Simulation summary

Formula  Symmetry  Case  Theory  Remark  Result
(110)-oriented orthorhombic strontium copper germanide Sr3Cu2Ge3 surface  Cmcm  thickness t = 7.9 Å  hybrid DFT (HSE06)  -  density of states within about 0.2 eV of the Fermi level 0.592 states/eV per atom
orthorhombic intermetallic TiPt5  Cmmm  -  hybrid DFT (HSE06)  -  density of states within about 0.2 eV of the Fermi level 0.581 states/eV per atom
(010)-oriented orthorhombic intermetallic Mg2ScSn3 surface  Cmmm  thickness t = 21.4 Å  r2SCAN+D3(BJ)-ATM  -  density of states within about 0.2 eV of the Fermi level 0.426 states/eV per atom
La3Cu  Imm2  (100) surface, 5.4 Å film  BEEF-vdW  doubtful  density of states within about 0.2 eV of the Fermi level 1.749 states/eV per atom
(110)-oriented tetragonal hafnium zirconium titanium nitride HfZr2Ti2N5 surface  I4mm  thickness t = 8.9 Å  DFT (r2SCAN)  -  density of states within about 0.2 eV of the Fermi level 0.411 states/eV per atom
tetragonal intermetallic Fe2Ni3Cu  P4/mmm  -  PBEsol+SOC  -  density of states within about 0.2 eV of the Fermi level 0.746 states/eV per atom; largest spin moment on one atom 2.589 μB; largest orbital moment on one atom, in size 0.049 μB
(100)-oriented tetragonal erbium iron boride ErFe2B2 surface  I4/mmm  thickness t = 7.1 Å  DFT (PBEsol)  -  density of states within about 0.2 eV of the Fermi level 1.658 states/eV per atom; spin polarisation near the Fermi level -70.90 %; largest spin moment on one atom 2.620 μB
(110)-oriented tetragonal intermetallic NiAu4Cu5 surface  P4/mmm  thickness t = 4.1 Å  AM05  -  density of states within about 0.2 eV of the Fermi level 0.544 states/eV per atom
Y3MnAl3Ge2  P-62m  -  optB88-vdW  not the ground state  density of states within about 0.2 eV of the Fermi level 0.569 states/eV per atom; spin polarisation near the Fermi level -59.13 %; largest spin moment on one atom 2.104 μB
TaAu  -  (101) film, about 12 Å thick ({111} on the underlying cubic axes), with Nb for the outermost Ta  HISS  -  density of states within about 0.2 eV of the Fermi level 0.524 states/eV per atom
(110)-oriented cubic intermetallic MgSc2Zn surface  Fm-3m  thickness t = 7.3 Å  BEEF-vdW  -  density of states within about 0.2 eV of the Fermi level 1.386 states/eV per atom
rhombohedral Sc2PTe2  R-3m  two-dimensional (2D) nanosheet, 1 layer thick  r2SCAN+D3(BJ)  -  density of states within about 0.2 eV of the Fermi level 0.459 states/eV per atom
(10-10)-oriented hexagonal intermetallic YbZnPb surface  P63mc  thickness t = 8.1 Å  DFT (LDA)  -  density of states within about 0.2 eV of the Fermi level 0.610 states/eV per atom
(110)-oriented cubic intermetallic TiRuRhAl surface  F-43m  thickness t = 8.5 Å  optB88-vdW  -  density of states within about 0.2 eV of the Fermi level 0.515 states/eV per atom
(010)-oriented monoclinic Sc2CoSiGe surface  C2/m  thickness t = 5.9 Å  r2SCAN+rVV10  -  density of states within about 0.2 eV of the Fermi level 0.816 states/eV per atom
ScZr2Au6  C2/m  (100) surface, 6.5 Å film  hybrid DFT (HSE06)  -  density of states within about 0.2 eV of the Fermi level 0.457 states/eV per atom
Zr2MoGe6  C222  (001) surface, 6.9 Å film  DFT (r2SCAN)  doubtful  density of states within about 0.2 eV of the Fermi level 0.592 states/eV per atom
Ag3SeF2  Immm  (010) surface, 7.7 Å film  DFT (PBEsol)  -  density of states within about 0.2 eV of the Fermi level 0.231 states/eV per atom
(100)-oriented monoclinic titanium nickel nitride Ti6Ni2N surface  C2/m  thickness t = 20.1 Å  DFT (r2SCAN)  -  density of states within about 0.2 eV of the Fermi level 0.974 states/eV per atom
(11-20)-oriented rhombohedral zirconium indium carbide Zr6InC surface  R-3  thickness t = 4.3 Å  hybrid DFT (HSE06)  -  density of states within about 0.2 eV of the Fermi level 0.730 states/eV per atom
(100)-oriented tetragonal intermetallic SrScPd2Al surface  I-4m2  thickness t = 6.4 Å  DFT (r2SCAN)  -  density of states within about 0.2 eV of the Fermi level 0.699 states/eV per atom
Sn4S5  I4/m  (001) surface, 11.1 Å film  vdW-DF3-opt1  -  density of states within about 0.2 eV of the Fermi level 0.462 states/eV per atom
tetragonal intermetallic Pt3Ni5  P4/mmm  -  DFT (r2SCAN)  -  density of states within about 0.2 eV of the Fermi level 1.093 states/eV per atom; spin polarisation near the Fermi level -67.48 %; shear modulus (Hill average) 94.18 GPa; Young's modulus (Hill average) 248.4 GPa; elastic constant C11 366.4 GPa; elastic constant C12 155.3 GPa
(11-20)-oriented hexagonal intermetallic PtPd3 surface  P-6m2  thickness t = 5.5 Å  TASK  -  density of states within about 0.2 eV of the Fermi level 1.659 states/eV per atom